First-principles data

[r²SCAN+rVV10 with HSE06 band edges] holmium oxide (110) covered by cubic zinc sulfide (110) (remark: 4f levels left out): ΔEv (film relative to the substrate) = 1.77 eV, ΔEc (film relative to the substrate) = -0.360 eV
[r²SCAN+rVV10 with HSE06 band edges] P42/nmc HfO2(100) on P42/mnm MgH2(110): ΔEv (film relative to the substrate) = -0.873 eV, ΔEc (film relative to the substrate) = 0.552 eV
[r²SCAN+rVV10 with HSE06 band edges] manganese phosphorus trisulfide (001) covered by zinc telluride (110): ΔEv (film relative to the substrate) = 1.38 eV, ΔEc (film relative to the substrate) = 0.432 eV
[r²SCAN+rVV10 with HSE06 band edges] calcium orthostannate (010) covered by cadmium oxide (100), lattice match 2: ΔEv (film relative to the substrate) = 0.688 eV, ΔEc (film relative to the substrate) = -2.91 eV
[r²SCAN+rVV10 with HSE06 band edges] SrCaSn(100) covered by lithium peroxide (0001): ΔEv (film relative to the substrate) = -2.52 eV, ΔEc (film relative to the substrate) = 1.22 eV
[r²SCAN+rVV10 with HSE06 band edges] P4/nmm NdOCl(001) on I-42d AgGaS2(101) (remark: 4f levels left out): ΔEv (film relative to the substrate) = -2.14 eV, ΔEc (film relative to the substrate) = 1.53 eV
[r²SCAN+rVV10 with HSE06 band edges] LuNiSb(110) covered by magnesium oxide (100): ΔEv (film relative to the substrate) = -4.11 eV, ΔEc (film relative to the substrate) = 2.23 eV
[r²SCAN+rVV10 with HSE06 band edges] zinc telluride (110) covered by calcium fluoride (110): ΔEv (film relative to the substrate) = -4.38 eV, ΔEc (film relative to the substrate) = 3.08 eV
[r²SCAN+rVV10 with HSE06 band edges] triclinic HZO(101) [baddeleyite (-101)] covered by strontium fluoride (110): ΔEv (film relative to the substrate) = -3.12 eV, ΔEc (film relative to the substrate) = 0.585 eV
[r²SCAN+rVV10 with HSE06 band edges] Fm-3m KF(100) on I-42m Cu2WS4(001): ΔEv (film relative to the substrate) = -1.95 eV, ΔEc (film relative to the substrate) = 4.15 eV
[r²SCAN+rVV10 with HSE06 band edges] Bi₂GeTe₄(0001) covered by lead selenide (111): ΔEv (film relative to the substrate) = 0.927 eV, ΔEc (film relative to the substrate) = 0.895 eV
[r²SCAN+rVV10 with HSE06 band edges] GeAsSe(001) covered by tellurium trioxide (01-12): ΔEv (film relative to the substrate) = -1.93 eV, ΔEc (film relative to the substrate) = -1.06 eV
[r²SCAN+rVV10 with HSE06 band edges] Pnma SrHfO3(010) on Fd-3m ZnAl2O4(100), fit 2: ΔEv (film relative to the substrate) = 1.40 eV, ΔEc (film relative to the substrate) = 1.10 eV
[r²SCAN+rVV10 with HSE06 band edges] gallium arsenide (100) covered by strontium peroxide (001): ΔEv (film relative to the substrate) = -2.50 eV, ΔEc (film relative to the substrate) = 0.898 eV
[r²SCAN+rVV10 with HSE06 band edges] P-3m1 CaMg2Sb2(0001) on F-43m InSb(111)A: ΔEv (film relative to the substrate) = 0.0899 eV
[r²SCAN+rVV10 with HSE06 band edges] silicon(100) covered by barium hexafluorostannate (01-12), lattice match 3: ΔEv (film relative to the substrate) = -6.65 eV, ΔEc (film relative to the substrate) = -0.0174 eV
[r²SCAN+rVV10 with HSE06 band edges] strontium titanate (100) covered by Ba₃TiS₅(001): ΔEv (film relative to the substrate) = 2.14 eV, ΔEc (film relative to the substrate) = 1.01 eV
[r²SCAN+rVV10 with HSE06 band edges] gadolinium titanate (100) covered by lithium chloride (100) (remark: 4f levels left out): ΔEv (film relative to the substrate) = 0.862 eV, ΔEc (film relative to the substrate) = 4.26 eV
[r²SCAN+rVV10 with HSE06 band edges] t-ZrO₂(001) covered by zinc oxide (10-10): ΔEv (film relative to the substrate) = 1.36 eV, ΔEc (film relative to the substrate) = -1.81 eV
[r²SCAN+rVV10 with HSE06 band edges] bismuth niobate (010) covered by aluminum phosphate (10-10): ΔEv (film relative to the substrate) = -6.63 eV, ΔEc (film relative to the substrate) = -2.93 eV
[r²SCAN+rVV10 with HSE06 band edges] trigonal lanthanum oxide (0001) covered by zinc selenide (111)B, lattice match 2: ΔEv (film relative to the substrate) = 0.988 eV, ΔEc (film relative to the substrate) = -1.94 eV
[r²SCAN+rVV10 with HSE06 band edges] aluminum arsenide (110) covered by strontium oxide (100), lattice match 2: ΔEv (film relative to the substrate) = -1.42 eV, ΔEc (film relative to the substrate) = 1.38 eV
[r²SCAN+rVV10 with HSE06 band edges] I-42m Zr3GeO8(001) on P41212 SiO2(001): ΔEv (film relative to the substrate) = 0.926 eV, ΔEc (film relative to the substrate) = -0.914 eV
[r²SCAN+rVV10 with HSE06 band edges] copper gallium diselenide (110) covered by ceria(110): ΔEv (film relative to the substrate) = -2.24 eV, ΔEc (film relative to the substrate) = -0.122 eV